Computed values

## Co3ZnSi5 in P3m1, biaxially strained by +2.4% in the (0001) plane
PET-OMAD-S (machine-learned potential) results
strain energy: 12.45 meV/atom
⟨σ∥⟩ (tension positive): 6.211 GPa

## CsBa2AsBr2 in P-6m2, (0001) in-plane biaxial strain of +1.5%, no out-of-plane cell relaxation
PBE results
strain energy: 2.841 meV/atom
⟨σ∥⟩ (tension positive): 0.699 GPa

## Ga2NP in P3m1, biaxially strained by -1.5% in the (0001) plane
MACE-MPA-0 (machine-learned potential) results
strain energy: 2.967 meV/atom
⟨σ∥⟩ (tension positive): -1.979 GPa

## In2PAs in Cm, uniaxially strained by -1% along [100]
MACE-MPA-0 (machine-learned potential) results
strain energy: 0.565 meV/atom
stress along the uniaxial loading direction (positive for tension): -0.658 GPa

## hcp Ag in P63/mmc, biaxially strained by +1.5% in the (0001) plane
EAM (force field) results
strain energy: 4.362 meV/atom
⟨σ∥⟩ (tension positive): 2.609 GPa

## Al2AsPO8 in I-4, biaxially strained by +1.2% in the (001) plane
PET-MAD-S 1.6 (machine-learned potential) results
strain energy: 0.452 meV/atom
⟨σ∥⟩ (tension positive): 0.427 GPa

## LaPt5 in P6/mmm, +5.4% shear strain between [1-100] and [11-20]
PBE results
strain energy: 10.86 meV/atom
τ_shear: 3.413 GPa

## Sc5AlN6 in P2/m, uniaxially strained by -3% along [001]
MACE-MPA-0 (machine-learned potential) results
strain energy: 12.89 meV/atom
stress along the uniaxial loading direction (positive for tension): -12.38 GPa

## Ti4GeSi7 in C2, ε = +3% along [001], all other strain components zero
PET-OMAD-S (machine-learned potential) results
strain energy: 13.15 meV/atom
stress along the uniaxial loading direction (positive for tension): 9.504 GPa

## cubic AlP, uniaxially strained by +1.5% along [001]
LAK results
strain energy: 1.511 meV/atom
stress along the uniaxial loading direction (positive for tension): 1.585 GPa

## InGaZnO4 in R3m, strained +2.25% in shear between [0001] and [1-100]
PET-OMat-S (machine-learned potential) results
strain energy: 1.162 meV/atom
τ_shear: 1.348 GPa

## HfSnS2Se2 in P3m1, -4.5% biaxial strain in the (0001) plane
PET-MAD-S 1.6+D3(BJ) (machine-learned potential) results
strain energy: 50.83 meV/atom
⟨σ∥⟩ (tension positive): -7.805 GPa

## CuAu-type InGaP2, biaxially strained by -1% in the (001) plane
PET-OMat-S (machine-learned potential) results
strain energy: 1.503 meV/atom
⟨σ∥⟩ (tension positive): -1.044 GPa

## KNbO3 in Pm-3m, -0.8% uniaxial strain along [111]
PBE results
strain energy: 0.672 meV/atom
stress along the uniaxial loading direction (positive for tension): -1.933 GPa

## Nb3ZrCN3 in Pm, biaxially strained by -1.2% in the (001) plane
CHGNet 0.3.0 (machine-learned potential) results
strain energy: 3.266 meV/atom
⟨σ∥⟩ (tension positive): -3.833 GPa

## TaNbC2 in P-6m2, biaxially strained by +2.25% in the (10-10) plane
AM05 results
remark: doubtful: it includes the strain energy of another functional's geometry
strain energy: 19.24 meV/atom

## GaAl7As8 in P-4m2, biaxially strained by +1% in the (001) plane
PBEsol results
strain energy: 1.506 meV/atom
⟨σ∥⟩ (tension positive): 1.049 GPa

## SnSi2Ge3 in P3m1, uniaxially strained by +0.5% along [0001]
GFN1-xTB (tight binding) results
strain energy: 0.208 meV/atom
stress along the uniaxial loading direction (positive for tension): 0.540 GPa

## Li2PtC2 in P-3m1, uniaxially strained by +1% along [11-20]
r2SCAN results
strain energy: 0.118 meV/atom
stress along the uniaxial loading direction (positive for tension): 0.191 GPa

## GeSi2N4 in Cc, +0.8% uniaxial strain along [100]
SevenNet-0+D3(BJ) (machine-learned potential) results
strain energy: 0.409 meV/atom
stress along the uniaxial loading direction (positive for tension): 1.627 GPa

## PbGeC2 in P-4m2, uniaxially strained by -2% along [110]
PBEsol results
strain energy: 3.030 meV/atom
stress along the uniaxial loading direction (positive for tension): -3.156 GPa

## Lu4Ti3O12 in R-3, -1% biaxial strain in the (0001) plane
PBEsol results
strain energy: 2.977 meV/atom
⟨σ∥⟩ (tension positive): -4.123 GPa

## Ta3NbC4 in C2/m, uniaxially strained by -0.8% along [010]
PET-OMat-S (machine-learned potential) results
strain energy: 0.833 meV/atom
stress along the uniaxial loading direction (positive for tension): -3.115 GPa

## Ta5V2C6Si in R3m, biaxially strained by +1% in the (0001) plane
PET-OMat-S (machine-learned potential) results
strain energy: 3.216 meV/atom
⟨σ∥⟩ (tension positive): 4.397 GPa

## LaTaO4 in Cmc21, biaxially strained by +1.2% in the (001) plane
PET-OMAD-S+D3(BJ) (machine-learned potential) results
strain energy: 3.094 meV/atom
⟨σ∥⟩ (tension positive): 3.020 GPa

## HfTi7Si7Ge in Pm, +4.5% biaxial strain in the (001) plane
PET-OMat-S (machine-learned potential) results
strain energy: 51.63 meV/atom
⟨σ∥⟩ (tension positive): 10.93 GPa

## CaAuAs in P63/mmc, biaxially strained by -1% in the (10-10) plane
vdW-DF-cx results
strain energy: 1.483 meV/atom
⟨σ∥⟩ (tension positive): -1.106 GPa

## In2GaAs3 in I-4m2, (001) in-plane biaxial strain of +2.4%, no out-of-plane cell relaxation
PBEsol results
strain energy: 11.44 meV/atom
⟨σ∥⟩ (tension positive): 2.801 GPa

## lanarkite (Pb2SO5), (001) in-plane biaxial strain of +2%, no out-of-plane cell relaxation
r2SCAN results
strain energy: 3.381 meV/atom
⟨σ∥⟩ (tension positive): 2.043 GPa

## Ba2FeNbO6 in P4/mmm, +2% biaxial strain in the (001) plane
PET-OMat-S (machine-learned potential) results
strain energy: 9.388 meV/atom
⟨σ∥⟩ (tension positive): 5.181 GPa

## Co3NiSi8 in Pmmm, ε = +3% along [001], all other strain components zero
GFN1-xTB (tight binding) results
strain energy: 7.647 meV/atom
stress along the uniaxial loading direction (positive for tension): 5.513 GPa

## Mo2Te3S, sheet, +2.4% biaxial strain in its plane
optB88-vdW results
strain energy: 14.05 meV/atom
average in-plane stress (tensile positive): 2.541 N/m